Calculated properties

| formula | space group | system | theory | result |
|---|---|---|---|---|
| rhombohedral silver bismuth diselenide | R-3m | +1.2% axial strain in the [11-20] direction | MACE-MPA-0 (machine-learned potential) | lowest zone-center optical phonon frequency (negative if imaginary) 53.09 cm⁻¹ |
| KBiTi2O6 | I-42m | - | GGA-PBEsol | lowest zone-center optical phonon frequency (negative if imaginary) -143.6 cm⁻¹; average ε_∞ 8.051; static refractive index n(0) averaged over directions 2.837; birefringence Δn (n_e − n_o) 0.035 |
| α-molybdenum(IV) telluride | - | at a pressure of 0.5 GPa | rev-vdW-DF2 | lowest zone-center optical phonon frequency (negative if imaginary) 26.32 cm⁻¹ |
| rutile SnO2 | P42/mnm | +1.5% uniaxial strain along [100], other dimensions held | rigid-ion Morse (force field) | lowest zone-center optical phonon frequency (negative if imaginary) 169.8 cm⁻¹ |
| yttrium orthoniobate | P-4m2 | - | revPBE | lowest zone-center optical phonon frequency (negative if imaginary) -200.9 cm⁻¹; average ε_∞ 6.829; static refractive index n(0) averaged over directions 2.613 |
| wurtzite SiGe | P63mc | +2.4% biaxial strain in the (11-20) plane, other dimensions held | GGA-PBEsol | lowest zone-center optical phonon frequency (negative if imaginary) 71.63 cm⁻¹ |
| Be12Pt | I4/mmm | +2.25% uniaxial strain along [001] | GGA-PBE | lowest zone-center optical phonon frequency (negative if imaginary) 88.25 cm⁻¹ |
| GaBP2 | P-6m2 | - | rVV10 | lowest zone-center optical phonon frequency (negative if imaginary) -209.2 cm⁻¹ |
| InGaAlN3 | P3m1 | - | PET-MAD-S 1.6 (machine-learned potential) | lowest zone-center optical phonon frequency (negative if imaginary) 59.32 cm⁻¹ |
| ordered W0.25Mo0.75O3 | Pm | (001)-plane biaxial strain: -1.2% | r²SCAN+rVV10 | lowest zone-center optical phonon frequency (negative if imaginary) 44.14 cm⁻¹ |
| Sc2InN3 | I4/mmm | -2.25% axial strain in the [001] direction | SevenNet-0 (machine-learned potential) | lowest zone-center optical phonon frequency (negative if imaginary) 140.6 cm⁻¹ |
| LuGaO3 | P6_3/mmc | +1% (0001) biaxial strain, out-of-plane dimension fixed | GGA-PBEsol | lowest zone-center optical phonon frequency (negative if imaginary) 64.07 cm⁻¹ |
| AuInSn2 | P-3m1 | - | PET-MAD-S 1.6 (machine-learned potential) | lowest zone-center optical phonon frequency (negative if imaginary) 58.10 cm⁻¹ |
| PdGeAs | F-43m | same cell size and shape as NiGeAs | DFT-LDA | lowest zone-center optical phonon frequency (negative if imaginary) 200.2 cm⁻¹ |
| Li4SrS2Br2 | P4/mmm | - | SevenNet-0+D3(BJ) (machine-learned potential) | lowest zone-center optical phonon frequency (negative if imaginary) 28.69 cm⁻¹ |
| ordered GeS0.5Se0.5 | R-3m | - | SevenNet-0 (machine-learned potential) | lowest zone-center optical phonon frequency (negative if imaginary) -134.3 cm⁻¹ |